Computed values

HSE06 gives CaZr(AsO4)2 [I-4m2] a computed band-gap energy of 5.82 eV. r²SCAN+U predicts that rhombohedral V3TcO6 [#146] has a volume per atom of 10.3 Å³ per atom. r²SCAN gives tetragonal GeIr2O6 [#136] a volume per atom of 10.2 Å³ per atom. r²SCAN+rVV10 gives rhombohedral TlRhTe2 [#166] a magnetic moment per atom of 0.00 μB per atom.